Crystal, Space group, Case, experiment, Method, Remark, Magnetic moment [μB per atom]
MnPSe3, No. 148, under 8 GPa pressure, -, LDA+SOC, -, 0.00
NaCl-type NTb, -, "uniaxial strain ∥ [111]: +1.6%, transverse dimensions constant", unstrained NTb (Fm-3m): saturation moment per atom = 3.15 μB (0 K), PBE, -, 3.02
Mn3O8Ru, No. 6, -0.8% [100] uniaxial strain, -, PBE, not the ground state; doubtful, 0.58
Fe4Co, Fmmm, +4.5% shear strain between [100] and [010], -, PBEsol, -, 2.19
BiFe2O6Ti, No. 146, -, -, revTPSS, -, 0.00
Co2FeNi, No. 187, -, -, r²SCAN, -, 1.74
Ba2IrLaO6, No. 148, +2.4% (0001) biaxial strain, -, PBE, -, 0.20
stannite-type Cu2FeSe4Sn, -, +1% (001) biaxial strain, -, PBEsol, -, 0.00
orthorhombic FeSe, No. 67, -1.5% (001) biaxial strain, -, LDA, -, 0.00
MnPt5Ni6, P4/mmm, -1% biaxial strain in the (001) plane, -, r²SCAN, -, 0.89
S4VZr, No. 187, -, -, LDA, doubtful, 0.07
B4Fe13Y4, No. 65, -, -, PBE, -, 1.20
Al3Ru2Ti3, No. 25, -, -, PBE, -, 0.07
B4CrMn, No. 47, -, -, PBEsol, not the ground state, 0.00
CrSe4V, No. 74, under 0.5 GPa pressure, -, PBE, -, 0.53
AgCrF6Tl2, No. 225, -, -, PBE+U, -, 0.30
MnRh, Pm-3m, -, -, PBEsol, -, 2.01
Mn2PdPt, No. 47, +3.6% [100] uniaxial strain, -, PBE, -, 0.00
Pt3SSe7Ti, No. 156, -, -, r2SCAN+D3(BJ)-ATM, -, 0.01
NbO4V, No. 51, "uniaxial strain ∥ [010]: +3%, transverse dimensions constant", -, PBE, -, 0.27
CoPtW6, No. 200, lattice parameters set to W6PtAl values, -, revPBE, -, 0.22
Fe13Pd7Rh6, No. 148, -, -, PBE, -, 1.75
FePtNi6, P4/mmm, -, -, LDA, -, 0.83
O4TiV, No. 65, lattice parameters set to ZrTiO4 values, -, PBE, -, 0.17